Relaxed structures from a DFT study of the etch step *Al + *OH + HBr(g) → *Al-Br + H2O(g) (HBr turning OH into H2O) on amorphous Al2O3 with 7.2 OH per nm²

They can include metastable forms and reference structures, such as a clean host or a free molecule. Learned potentials proposed many of the starting structures, and made any amorphous part.

A slab (Al36BrH13O60), relaxed in r2SCAN+rVV10 with the first 52 atoms held:
110
Lattice="10.3634 0 0 -0.0736 10.699 0 0 0 27.5" pbc="T T F"
H 0.559 4.656 6
H 9.607 0.713 6.199
H 5.632 10.403 6.731
O 0.467 5.129 6.829
O 9.748 10.666 6.761
H 9.216 6.821 7.071
O 5.081 10.394 7.52
H 5.85 3.325 7.611
H 1.074 0.032 7.696
O 8.667 6.339 7.703
O 9.895 2.857 7.856
O 7.309 9.059 7.923
O 7.394 1.112 8.008
O 5.21 2.731 8.013
O 2.407 3.369 8.13
Al 9.449 4.684 8.081
Al 1.776 5.05 8.104
O 2.843 6.349 8.106
Al 8.641 10.293 8.097
O 1.708 0.529 8.281
Al 1.059 2.227 8.485
Al 5.694 1.061 8.626
O 7.882 4.029 8.639
O 9.609 8.793 8.656
Al 8.473 2.212 8.85
Al 5.698 9.097 8.78
Al 8.071 7.672 8.858
O 3.776 9.044 9.201
Al 3.864 3.176 9.336
O 0.419 4.942 9.326
O 9.387 0.712 9.424
Al 3.141 7.388 9.432
O 4.031 1.361 9.509
O 6.329 7.542 9.528
Al 2.936 10.63 9.5
O 5.972 10.427 9.972
Al 6.879 4.149 10.114
O 0.801 2.328 10.245
O 5.134 4.168 10.174
Al 10.305 8.272 10.16
O 1.593 7.613 10.329
O 9.011 7.104 10.36
O 7.605 2.534 10.503
O 2.728 4.054 10.619
Al 0.226 0.58 10.739
O 4.096 6.629 10.674
Al 0.954 4.024 10.781
O 1.936 10.629 10.955
O 7.274 5.504 11.122
Al 5.875 6.843 11.183
O 9.971 9.604 11.252
Al 4.009 4.947 11.604
Al 5.887 10.119 11.642
Al 8.889 5.93 11.701
O 10.058 4.55 11.952
Al 8.014 1.818 12.091
Al 1.992 7.266 12.079
O 9.744 1.326 12.211
O 6.377 8.45 12.194
O 4.39 10.528 12.511
O 6.885 0.552 12.577
O 2.481 5.652 12.572
O 5.236 5.973 12.621
O 0.281 7.433 12.673
Al 2.55 10.406 12.682
O 4.518 3.567 12.77
Al 10.096 9.131 12.896
O 2.736 8.542 13.05
O 7.628 3.121 13.18
O 2.314 1.426 13.328
O 8.621 5.93 13.51
O 0.881 10.228 13.536
Al 0.395 1.208 13.717
Al 3.495 2.592 13.835
Al 6.013 3.334 13.789
Al 9.685 4.368 13.814
Al 7.074 8.51 13.876
Al 5.361 0.234 14.04
O 8.825 8.62 13.962
O 0.314 2.921 14.33
Al 2.276 5.363 14.321
Al 5.142 6.146 14.327
O 5.067 1.904 14.499
O 0.556 5.519 14.536
Al 9.97 7.047 14.461
H 1.252 3.254 14.656
O 2.636 3.748 14.799
O 6.502 7.147 14.804
O 6.627 9.994 14.79
O 9.391 0.933 14.922
O 6.054 4.719 14.917
O 3.503 6.596 14.861
Al 2.85 8.331 14.895
O 3.89 9.934 14.933
Al 7.652 5.633 15.1
O 1.019 8.047 15.195
O 8.663 4.138 15.34
Al 8.049 10.657 15.672
Al 9.166 2.515 15.876
O 8.87 6.748 15.937
H 3.886 10.101 15.894
H 0.9 8.216 16.143
O 7.607 1.563 16.378
H 8.586 7.59 16.352
O 8.493 9.409 16.788
H 7.047 1.751 17.132
O 10.137 2.458 17.28
Br 3.025 8.529 17.381
H 0.288 3.202 17.588
H 9.015 9.632 17.56

A slab (Al36BrH13O60), relaxed in r2SCAN+rVV10 with the first 52 atoms held:
110
Lattice="10.3634 0 0 -0.0736 10.699 0 0 0 27.5" pbc="T T F"
H 0.559 4.656 6
H 9.607 0.713 6.199
H 5.632 10.403 6.731
O 0.467 5.129 6.829
O 9.748 10.666 6.761
H 9.216 6.821 7.071
O 5.081 10.394 7.52
H 5.85 3.325 7.611
H 1.074 0.032 7.696
O 8.667 6.339 7.703
O 9.895 2.857 7.856
O 7.309 9.059 7.923
O 7.394 1.112 8.008
O 5.21 2.731 8.013
O 2.407 3.369 8.13
Al 9.449 4.684 8.081
Al 1.776 5.05 8.104
O 2.843 6.349 8.106
Al 8.641 10.293 8.097
O 1.708 0.529 8.281
Al 1.059 2.227 8.485
Al 5.694 1.061 8.626
O 7.882 4.029 8.639
O 9.609 8.793 8.656
Al 8.473 2.212 8.85
Al 5.698 9.097 8.78
Al 8.071 7.672 8.858
O 3.776 9.044 9.201
Al 3.864 3.176 9.336
O 0.419 4.942 9.326
O 9.387 0.712 9.424
Al 3.141 7.388 9.432
O 4.031 1.361 9.509
O 6.329 7.542 9.528
Al 2.936 10.63 9.5
O 5.972 10.427 9.972
Al 6.879 4.149 10.114
O 0.801 2.328 10.245
O 5.134 4.168 10.174
Al 10.305 8.272 10.16
O 1.593 7.613 10.329
O 9.011 7.104 10.36
O 7.605 2.534 10.503
O 2.728 4.054 10.619
Al 0.226 0.58 10.739
O 4.096 6.629 10.674
Al 0.954 4.024 10.781
O 1.936 10.629 10.955
O 7.274 5.504 11.122
Al 5.875 6.843 11.183
O 9.971 9.604 11.252
Al 4.009 4.947 11.604
Al 5.888 10.122 11.643
Al 8.891 5.935 11.702
O 10.056 4.545 11.955
Al 8.015 1.815 12.088
Al 1.985 7.266 12.084
O 9.747 1.333 12.21
O 6.371 8.448 12.192
O 4.388 10.532 12.502
O 6.896 0.547 12.574
O 2.474 5.648 12.567
O 5.235 5.97 12.62
O 0.263 7.423 12.663
Al 2.551 10.39 12.689
O 4.509 3.571 12.775
Al 10.09 9.124 12.898
O 2.734 8.529 13.065
O 7.628 3.115 13.185
O 2.301 1.426 13.311
O 8.61 5.926 13.511
O 0.878 10.223 13.531
Al 0.404 1.205 13.705
Al 3.486 2.582 13.825
Al 6.008 3.33 13.786
Al 9.681 4.367 13.809
Al 7.059 8.506 13.873
O 8.81 8.621 13.964
Al 5.332 0.228 14.052
Al 2.262 5.354 14.311
Al 5.128 6.139 14.324
O 0.29 2.908 14.371
O 5.062 1.909 14.496
O 0.545 5.516 14.528
Al 9.954 7.041 14.465
H 1.273 3.256 14.678
O 2.584 3.722 14.777
O 6.486 7.144 14.805
O 6.612 9.99 14.789
O 9.399 0.907 14.914
O 6.045 4.713 14.918
O 3.49 6.558 14.877
Al 2.844 8.328 14.937
O 3.869 9.993 14.908
Al 7.639 5.629 15.096
O 0.98 8.043 15.177
O 8.654 4.136 15.34
Al 8.038 10.65 15.655
Al 9.177 2.51 15.806
O 8.851 6.737 15.942
H 3.866 10.067 15.88
H 0.84 8.349 16.082
O 7.613 1.581 16.333
H 8.568 7.576 16.359
O 3.014 8.606 16.689
O 8.478 9.424 16.798
H 7.009 1.811 17.04
H 3.033 7.87 17.299
H 8.962 9.675 17.587
Br 0.096 2.494 17.717
